V_O near the orthorhombic HfO2(100)/amorphous SiO2 interface, 5.7 Å into the amorphous SiO2 from interface 1, at a site bonded to 2 Si, Fermi level at the VBM of orthorhombic HfO2, against O2 molecules
functional: hybrid DFT (HSE06)
remark: one site in one model; includes a wider rearrangement of the stack; not checked against measurements
E_form(q = +2): 0.48 eV
E_form(q = +1): 3.55 eV

ferroelectric Ta2Bi2SrO9, oxygen-site carbon, substitutional 8b site bonded to 1 Ta, mean bond length at the site 1.89 Å, chemical-potential limit that minimises the formation energy, μ_C − μ_C(elemental) = -0.5 eV, μ_O − μ_O(elemental) = -2.25 eV
functional: r²SCAN with HSE06 band edges
remark: an unsure finite-size correction; a lower state may be missing; not checked against measurements
ΔEf(q = +6) with the Fermi energy at the VBM: -13.40 eV
E_form (EF at midgap): -2.10 eV

gas-phase oxidative addition of HBr to PtCl2(CO) to form PtHBrCl2(CO)
functional: CCSD(T)//ωB97X-D3(BJ)
remark: the same calculation in ωB97M-V missed its lab check on transition metals' reaction enthalpies
enthalpy of reaction at 298 K: -29.8 kJ mol⁻¹

a-Ga-Zn-O (cation ratio Ga:Zn = 1:5), O atom (bonded to 4 Zn at 1.93 to 2.08 Å), no defects, quench #7
functional: DFT (r2SCAN)
remark: such values missed their lab check; a learned potential made the glass
oxygen-17 quadrupolar coupling C_Q: 3.97 MHz
asymmetry parameter of the nuclear quadrupole interaction: 0.65

O(2×2)/Ru(0001) surface with hcp-site O at 1/4 ML coverage, Si atom (bonded to 2 F, and to O and Ru of the surface) of intact adsorbed SiF2, adsorption density 0.99 nm⁻²
functional: RPBE ΔSCF on r²SCAN+rVV10 geometries
remark: its lab check passed, but had no case like this; a bond of the surface opens
Si 2p3/2 core-level binding energy relative to EF (calibrated against one experimental peak): 100.89 eV

amorphous In-Ga-Zn oxide (In:Ga:Zn = 10:1:1), O atom (bonded to 2 In, 1 Ga and 1 Zn; 3.55 Å from the defect) at interstitial H (charge -1; as a hydroxyl; nearest metals In at 2.5 Å, In at 2.6 Å, In at 2.7 Å, In at 2.7 Å and In at 3.0 Å)
functional: DFT (r2SCAN)
remark: not checked against measurements; a learned potential made the glass; it may ionize in a larger cell; metals trap two of the electrons, and in HSE06 such forms are almost never as stable as charge +1; includes a lasting rearrangement of the glass; without the cell's charged background, about 0.2 eV higher per unit of positive charge; with the core hole its sign may differ
O 1s BE shift (initial state only) vs. mean O BE of the defect-free film: 0.71 eV
defect-induced initial-state shift in the O 1s binding energy of the same atom: -0.27 eV

gaseous Sc(OH)(OEt)2, name: diethoxo(hydroxo)scandium
functional: G0W0@ωB97X-D3(BJ)//ωB97X-D3(BJ)
remark: not checked against measurements
BE of occupied level 1 (levels counted from the highest, degeneracies grouped): 9.8 eV
BE of occupied level 2 (levels counted from the highest, degeneracies grouped): 10.2 eV
BE of occupied level 3 (levels counted from the highest, degeneracies grouped): 11.2 eV
BE of occupied level 4 (levels counted from the highest, degeneracies grouped): 13.1 eV
BE of occupied level 5 (levels counted from the highest, degeneracies grouped): 13.4 eV
BE of occupied level 6 (levels counted from the highest, degeneracies grouped): 14.0 eV

interstitial O near the a-La2O3/a-SiO2 interface, 5.3 Å into amorphous La2O3 from interface 1, bonded to 3 La + 1 O at charge +2 and to 4 La at charge -2, EF at the VBM of amorphous La2O3, vs O2 molecules
functional: HISS
remark: one site in one model; not checked against measurements
E_form(q = +2): -3.82 eV
E_form(q = +1): -1.42 eV
E_form(q = 0): -0.33 eV

H3PO4-assisted hydrolysis of the Ge-H bond in Ge(SiH3)3-H, a SiGe cluster model, in water, 3 more waters included explicitly, 1 mol dm⁻³ etchant, proceeds directly with no adduct
functional: ωB97M-V/SMD//B3LYP-D4
remark: this method missed its lab check; the change with temperature is unreliable; ωB97M-V's barriers for Ge and SiGe are far above those from measured etch rates
activation free energy at 80 °C (largest rise from the reactants or any earlier minimum): 160.5 kJ mol⁻¹
log10(k_Eyring/s⁻¹) per bond at 80 °C with 1 mol/L etchant: -10.9
activation free energy at 160 °C (largest rise from the reactants or any earlier minimum): 175.2 kJ mol⁻¹
log10(k_Eyring/s⁻¹) per bond at 160 °C with 1 mol/L etchant: -8.2

a-In-Ga-O (cation ratio In:Ga = 1:5), O atom (bonded to 1 In and 2 Ga; 3.99 Å from the defect) at an O vacancy (charge +2; the missing O was bonded to 3 Ga; nearest metals Ga at 1.8 Å, Ga at 1.9 Å, Ga at 3.3 Å, Ga at 3.5 Å and Ga at 3.6 Å)
functional: DFT (r2SCAN)
remark: such values missed their lab check; a learned potential made the glass; includes a lasting rearrangement of the glass
oxygen-17 quadrupolar coupling C_Q: 5.44 MHz
asymmetry parameter of the nuclear quadrupole interaction: 0.53

Hf (P63/mmc), Na migration by the vacancy mechanism, on Hf's site, paired with a vacancy of Hf
functional: optB86b-vdW on r²SCAN geometries
remark: not checked against measurements
barrier to long-range 3D migration: 1.02 eV
energy of the highest solute–vacancy exchange transition state above the lowest-energy solute–vacancy pair: 0.39 eV
solute–vacancy binding energy (positive = attractive): 0.16 eV

Ta4N3 (I4/mmm, #139), interstitial iron, defect rock salt, vacancies ordered
functional: DFT (r2SCAN)
Bader charge on Fe: -1.35 e
atomic magnetic moment of iron: 0 μ_B
defect relaxation volume: 11.4 Å^3
shortest Fe-Ta interatomic distance: 2.19 angstrom

reaction Co(acac)2(g) + 6 HCOOH(g) → Co(s) + 16 CO(g) + 13 H2(g), acac: acetylacetonate
functional: rev-vdW-DF2
remark: this method missed its lab check, putting depositions too far uphill
reaction energy (electronic): 20.84 eV
Gibbs reaction energy at 200 °C, all gases at 1 bar each: 2.65 eV
Gibbs reaction energy at 300 °C, all gases at 1 bar each: -0.41 eV
Gibbs reaction energy at 400 °C, all gases at 1 bar each: -3.49 eV

SiH2(GeH3)-H + NH2O⁻ (aqueous Si-H cleavage, SiGe cluster model), microsolvated by 3 extra waters, 1 mol/L etchant, associative route
functional: LC-ωPBE-D3(BJ)/SMD//B3LYP-D4
remark: this method missed its lab check
relative Gibbs energy of the pre-reactive complex (25 °C, separated reactants as zero): 28.7 kJ mol⁻¹
Gibbs free energy of the intermediate (adduct) relative to the separated reactants at 25 °C: 16.5 kJ mol⁻¹
G(TS2) − G(separated reactants) for the Si–H bond-breaking and H-transfer step at 25 °C: 74.5 kJ mol⁻¹
Gibbs energy ΔG of the post-reactive complex relative to the reactants at infinite separation (25 °C): -48.1 kJ mol⁻¹

O interstitial near the Al2O3/GaN(0001) interface, 2.2 Å into the GaN from interface 1, the Ga face, (0001), of GaN against Al2O3, bonded to 4 Ga at charge +2, bonded to 3 Ga at charge -2
functional: hybrid DFT (HSE06)
remark: one site in one model
spin-only total magnetic moment of the supercell, charge state 0: 0.00 μ_B
O–N bond length, the shortest bond of the O atom, in charge state 0: 1.435 angstrom
IAO atomic charge of O for the defect in charge state 0: -0.54 e

NH2/H-terminated Si(100)-(2×1) (one of each per dimer, all NH2 on the same side of the dimer row), band of the C-C stretch of CH3 bonded to C (mixed with the rock of CH3 bonded to C; the higher in wavenumber of 2 such; one mode per cell) at the reacting site after the step N-H* + Hf(NEtMe)4 → N-Hf(NEtMe)3* + HNEtMe, lateral cell size 1.2 nm²
functional: rev-vdW-DF2
remark: the product may have lower forms
harmonic frequency ω: 1035 1/cm

α-quartz SiO2, complex of silicon-site phosphorus and silicon-site boron, spin state with total moment 1 μB for defect charge -1 and 0 μB for defect charge -2, metastable form of the defect at charge -1
functional: r²SCAN + one-dimensional multiphonon theory with HSE06 coupling
remark: one charge is never the lowest (negative U); the pair isn't bound at some charges; one vibration describes it poorly; the repulsion is overstated; such values missed their lab check badly, and real capture can be far faster
electron capture cross section by direct multiphonon emission at 300 K for the defect in charge state -1: 9.5e-23 cm²

amorphous multicomponent oxide with In, Ga and Zn cations in a mole ratio of 3:1:1, O atom (bonded to 2 In and 2 Zn; 2.75 Å from the defect) at interstitial H (charge +1; as a hydroxyl; nearest metals In at 2.5 Å, Ga at 2.6 Å, In at 2.7 Å, In at 2.7 Å and In at 2.7 Å)
functional: DFT (r2SCAN)
remark: not checked against measurements; a learned potential made the glass; without the cell's charged background, about 0.2 eV higher per unit of positive charge; with the core hole its sign may differ
O 1s BE shift (initial state only) vs. mean O BE of the defect-free film: -0.73 eV
defect-induced initial-state shift in the O 1s binding energy of the same atom: 0.16 eV

Li/Y co-doped rocksalt ZnO with 8.33% Li and 8.33% Y on the cation sites, zero stress, one Zn40Li4Y4O48 special quasirandom structure (SQS)
functional: DFT-LDA
remark: the same calculation in r2SCAN+rVV10 missed its lab check
relative energy (wurtzite phase = 0): 103.7 meV per formula unit

Si0.5Ge0.5(100)-(2×1), with one H on each dimer atom, band of the twist of CH2 bonded to C and N (3 modes per cell) at the reacting site after the step Si-H* + Hf(NEtMe)4 → Si-Hf(NEtMe)3* + HNEtMe, 1.2 nm² cell
functional: rev-vdW-DF2
remark: one random arrangement of the alloy; the product may have lower forms
intensity-weighted band center in the harmonic approximation: 1290 1/cm

amorphous multicomponent oxide with In, Ga and Zn cations in a mole ratio of 1:4:1, O atom (neighbours Ga at 1.85 Å (which has 4 O), Ga at 1.92 Å (5 O), Ga at 2.09 Å (5 O); 3.06 Å from the defect) at an O vacancy holding one H (charge +1; as H on metal; the missing O was bonded to 1 In, 1 Ga and 1 Zn; nearest metals Ga at 1.9 Å, In at 2.2 Å, Zn at 2.2 Å, Ga at 3.4 Å and Ga at 3.6 Å)
functional: DFT (r2SCAN)
remark: not checked against measurements; a learned potential made the glass; without the cell's charged background, about 0.2 eV higher per unit of positive charge; with the core hole its sign may differ
O 1s BE shift (initial state only) vs. mean O BE of the defect-free film: 0.34 eV
defect-induced initial-state shift in the O 1s binding energy of the same atom: 0.50 eV

amorphous multicomponent oxide with In, Ga and Zn cations in a mole ratio of 4:1:1, O atom (neighbours In at 2.14 Å (which has 5 O), In at 2.16 Å (5 O), In at 2.21 Å (5 O), In at 2.23 Å (6 O); 2.68 Å from the defect) at an O vacancy holding one H (charge +1; as H on metal; the missing O was bonded to 4 In; nearest metals In at 2.1 Å, In at 2.2 Å, In at 2.3 Å, In at 2.8 Å and In at 3.8 Å)
functional: r²SCAN ΔSCF
remark: not checked against measurements; a learned potential made the glass; without the cell's charged background, about 0.2 eV higher per unit of positive charge
O 1s BE shift vs. mean O BE of the defect-free film: 0.33 eV

a-In-Zn-O (cation ratio In:Zn = 5:1), hydroxyl's O at interstitial H (charge +1)
functional: LAK with a full core hole on r²SCAN geometries
remark: such values missed their lab check; a learned potential made the glass; some sites include a lasting rearrangement of the glass
center of gravity of the O K-edge absorption from 528 to 548 eV (mean of 28 sites, 1 eV broadening, energy scale calibrated to the measured ZnO peak): 539.21 eV
centroid energy Ec of the O K-edge X-ray absorption spectrum (integration window 528–548 eV, 1 eV broadening, measured ZnO peak as energy calibrant, smallest value for 28 sites): 538.67 eV
O K-edge XANES centroid energy (max. of 28 sites, range 528–548 eV, broadening 1 eV, calibrated to the expt. ZnO peak): 539.56 eV
1-standard-deviation spread in the center of gravity of the O K-edge absorption spectrum over 28 sites: 0.22 eV
normalized first moment of the O K-edge XAS (528 to 548 eV, 1 eV broadening, aligned to the measured ZnO peak), averaged across the 6 sites with bonds to 2 In and 1 Zn: 539.19 eV
O K-edge XAS centroid (528–548 eV, 1 eV broadening, calibrated to the measured ZnO peak, averaged over the 17 O sites bonded to 3 In): 539.22 eV

pristine (101) facet of anatase TiO2, surface O atom (bonded to 2 Ti, and to Ti of the adsorbate; level with the adsorbate-free surface's top heavy atom; one of 2 alike) beside intact adsorbed TiCl4, adsorption density 0.86 nm⁻²
functional: r²SCAN ΔSCF on r²SCAN+rVV10 geometries
remark: its lab check passed, but had no case like this
O 1s BE (vs. E_vac of the adsorbate-free surface, one-point calibration to experiment): 535.75 eV
EB(O 1s) − EB(substrate O 1s): 0.17 eV
initial-state term of ΔEB(O 1s) relative to the substrate line: 0.12 eV
final-state contribution to the O 1s core-level shift relative to the substrate peak: 0.05 eV